First-principles data

Q: What does SG4 give for BeZn3S2Se2 (R3m)?
A: The hole eff. mass (directional harmonic avg.) is 0.362 m_e.